DFT results

According to PET-OMat-S (machine-learned potential), Ir<sub>6</sub>AgNi (P4/mmm) (lattice parameters set to PtAgIr<sub>6</sub> values) has a G<sub>VRH</sub> of 95.80 GPa, an isotropic Young's modulus in the Voigt–Reuss–Hill (VRH) scheme of 251.2 GPa, a second-order elastic constant C<sub>11</sub> of 322.8 GPa, a second-order elastic constant C<sub>12</sub> of 175.9 GPa, a second-order elastic constant C<sub>13</sub> of 168.5 GPa and a second-order elastic constant C<sub>33</sub> of 321.5 GPa. At the rVV10 level, SbBSe (R-3m) (biaxial ε<sub>∥</sub> = +1.5%, (0001) plane) shows an average DOS within approximately ±0.2 eV of the Fermi level of 0.149 states/eV per atom, a strain energy of 4.295 meV/atom and a mean biaxial stress (tension positive) of 2.217 GPa. According to r²SCAN+D4, C<sub>5</sub>H<sub>5</sub>ClIN (P2<sub>1</sub>/m) (-1.5% uniaxial deformation along [001]) has a computed bandgap energy of 2.4 eV. According to GGA-PBEsol, MoSbF<sub>6</sub> (R-3) (lattice parameters set to MoBiF<sub>6</sub> values) has a magnetization M of 0.4 μ_B/atom.